Simulation summary

Y2NiPt3Ga2 (P3m1) by r2SCAN => ρ × λ (worst axis) 21.6 ×10⁻¹⁶ Ω m²
Sr4In5Sn6 (Cmc21) by r2SCAN => density of states at the Fermi energy 0.26 per eV per atom
TiCoCuSn (F-43m) by r2SCAN => 5s orbital population per Sn atom (occupied states) 1.3, tin 5s band centre (filled states only, valence band top at zero) -8.98 eV, 5p orbital population per Sn atom (occupied states) 3.4, tin 5p band centre (filled states only, valence band top at zero) -4.14 eV
Y4SbTe2Se (P2/m, No. 10) by r²SCAN+rVV10 => ε″ (interband, 0.5 eV) 32, ε″ (interband, 0.75 eV) 20, ε″ (interband, 1 eV) 16, ε″ (interband, 1.25 eV) 8.8, ε″ (interband, 1.5 eV) 5.6, ε″ (interband, 2 eV) 4.2
CuHgGeF6 (C2, No. 5) by r2SCAN => Cu magnetic moment 0.53 μB
Y2Sc2C (P-3m1, No. 164) by r2SCAN => fractional change in magnetic moment per fractional change in volume 0.27, bulk modulus B 55.8 GPa
CaZrAs (I4/mmm) by r2SCAN => real part of the dielectric function at 633 nm 2.0, imaginary part of the dielectric function at 633 nm 7.1
SrLaMnO4 (I4mm, No. 107) by r²SCAN+U => ω_p 1.76 eV, r.m.s. Fermi speed 3.31 ×10⁵ m/s, λ × ρ_0 69.1 ×10⁻¹⁶ Ω m², lowest plasma frequency ω_p 0.41 eV, ħω_p (max) 2.14 eV, ρ × λ (best axis) 48.2 ×10⁻¹⁶ Ω m²
LaMn2PN (Cmcm, No. 63) by r2SCAN => total magnetic moment per atom 0.00 μ_B/atom
BiNiIn2S6 (P21/m, No. 11) by r²SCAN+rVV10 => elastic stiffness constant C46 1.1 GPa
Y2Ni3Ru (R-3m) by r2SCAN => mean net atomic charge of Y from Bader analysis 1.51 e, mean net atomic charge of Ni from Bader analysis -0.64 e, mean net atomic charge of Ru from Bader analysis -1.11 e
Zr3CoAl3Sn2 (P-62m, No. 189) by r2SCAN => ω_p 2.63 eV, r.m.s. Fermi speed 3.76 ×10⁵ m/s, λ × ρ_0 28.3 ×10⁻¹⁶ Ω m², lowest plasma frequency ω_p 2.53 eV, ħω_p (max) 2.69 eV, ρ × λ (best axis) 27.6 ×10⁻¹⁶ Ω m²
Mg14CuGa (P-6m2, No. 187) by r2SCAN => ρ × λ (worst axis) 16.7 ×10⁻¹⁶ Ω m²
CaIn7 (Fm-3m, No. 225) by r2SCAN => bare Drude plasma energy 7.52 eV, lowest volume plasmon energy E_p 11.25 eV, LSPR quality factor −ε′/ε″ (λ = 633 nm) 2.4, fraction of incident sunlight absorbed by an opaque specimen 12 %, visible transmittance T_vis at a film thickness of 10 nm 19 %, avg. Im ε_inter for λ from 800 to 2500 nm 76
YCuF5 (C2/c, No. 15) by r²SCAN+U => average Bader volume of Y 12.1 Å³, average Bader volume of Cu 9.4 Å³, average Bader volume of F 15.6 Å³
BaAgAu2 (R-3m, No. 166) by r2SCAN => real part of the dielectric function at 633 nm -7.5, imaginary part of the dielectric function at 633 nm 13
Cs8Ni3O8 (C2/m, No. 12) by r²SCAN+U+rVV10 => electron effective mass for density of states calculations 19 mₑ, conduction band effective density of states N_c at room temperature 2e+21 per cm³, CB1–CB2 separation within the CBM spin channel 0.02 eV, hole eff. mass 9.5 mₑ, DOS effective mass m*_DOS (holes) 8.9 mₑ, N_V (300 K) 6.6e+20 per cm³
La5NiFe4O15 (C2/m, No. 12) by r²SCAN+U => total magnetic moment per atom 0.04 μ_B/atom
HgBiSb (P21/m, No. 11) by r²SCAN+rVV10 => closest Sb–Sb contact distance 2.89 angstrom, minimum Bi–Sb interatomic distance 2.96 angstrom, minimum Hg–Sb interatomic distance 3.41 angstrom
Mg2Pt3Zn (Cmmm, No. 65) by r2SCAN => 5d orbital population per Pt atom (occupied states) 9.4, band center ε_5d − E_F of occupied Pt states -3.30 eV, 3d orbital population per Zn atom (occupied states) 10, band center ε_3d − E_F of occupied Zn states -7.33 eV
Mo3CrRh6 (P21/m) by r2SCAN => volume 14.1 A^3/atom
In2GeI8 (C2/m, No. 12) by r²SCAN+rVV10 => ΔE(VB1–VB2) 0.30 eV
BaSrCu2Sb2 (P-3m1, No. 164) by r²SCAN+rVV10 => absorption cross section per unit volume of a small sphere in water from 400 to 700 nm 14 μm²/μm³, absorption cross section per unit volume of a small sphere in water from 700 to 1350 nm 0.87 μm²/μm³
RaHgAs2O7 (P-1, No. 2) by r2SCAN => minimum As–O interatomic distance 1.65 angstrom, minimum Hg–O interatomic distance 2.15 angstrom, minimum Ra–O interatomic distance 2.80 angstrom
Zr2Co2Ga (C2/c) by r2SCAN => mean Co spin moment together with the spin it induces in its surroundings 0.55 μB
Li2Sb(CO3)(PO4) (P21/m, No. 11) by r²SCAN with spin–orbit coupling => spin-orbit-induced spin splitting in the valence band 0.00 meV, valence-band linear Rashba/Dresselhaus spin-splitting coefficient 0.00 eV Å, magnitude of the conduction-band spin splitting 0.00 meV, spin-splitting strength α in the conduction band 0.00 eV Å
Zn2InO2(PO4) (C2/c, No. 15) by r2SCAN => electron effective mass for density of states calculations 0.35 mₑ, conduction band effective density of states N_c at room temperature 5.1e+18 per cm³, ΔE to next CB 2.50 eV, hole eff. mass 2.7 mₑ, DOS effective mass m*_DOS (holes) 5.1 mₑ, N_V (300 K) 2.9e+20 per cm³
Na2Mg(PO4)F (Pbcn, No. 60) by HSE06 => calculated minimum direct band gap 6.78 eV, calculated energy gap including spin-orbit interaction 6.78 eV
CaZn2MnF8 (I-4, No. 82) by r²SCAN+U => spontaneous magnetization 0.40 T
ScHf3Zr3N8 (R-3m) by r2SCAN => shear modulus μ 177 GPa, Young's modulus 429 GPa, Poisson ratio 0.21, mass per unit volume 8.73 g cm⁻³, bulk modulus B 246 GPa, universal anisotropic index 0.08
EuNpO3 (Pnma, No. 62) by r²SCAN+U => 5d orbital population per Eu atom (occupied states) 0.9, europium 5d band centre (filled states only, valence band top at zero) -5.09 eV, 4f orbital population per Eu atom (occupied states) 6.8, europium 4f band centre (filled states only, valence band top at zero) -0.13 eV, 6d orbital population per Np atom (occupied states) 1.4, neptunium 6d band centre (filled states only, valence band top at zero) -5.68 eV
Ta2NbB6 (P6/mmm, No. 191) by r2SCAN => CIELAB lightness L* 87, redness (a*) -1, CIE b* 2, chroma C* 2